Simulation summary

Formula  Symmetry  Functional  Result
Al1 B4 H16 K1  #70  r2SCAN shifted to the HSE06 gap  refractive index at long wavelengths 1.55; electronic permittivity 2.41; refractive index at 589 nm 1.57; birefringence at long wavelengths 0.038; birefringence at 589 nm 0.041; Abbe number 51
Rb2YScTe4  P2/m  r2SCAN shifted to the HSE06 gap + SOC  refractive index at long wavelengths 2.54; electronic permittivity 6.47; refractive index at 589 nm 3.05; birefringence at long wavelengths 0.196; birefringence at 589 nm 0.558; onset of direct absorption at 1 per μm 2.09 eV
Ba1 O6 Sr1 W1 Zn1  #216  r2SCAN shifted to the HSE06 gap  refractive index at long wavelengths 2.11; electronic permittivity 4.46; refractive index at 589 nm 2.17; Abbe number 27; onset of direct absorption at 1 per μm 4.71 eV; calculated onset above band gap 0.19 eV
C$_{12}$H$_{11}$Br$_{2}$NO$_{2}$  #2  r2SCAN+rVV10 shifted to the HSE06 gap  refractive index at long wavelengths 1.91; electronic permittivity 3.64; refractive index at 589 nm 2.04; birefringence at long wavelengths 0.668; birefringence at 589 nm 0.917; onset of direct absorption at 1 per μm 2.97 eV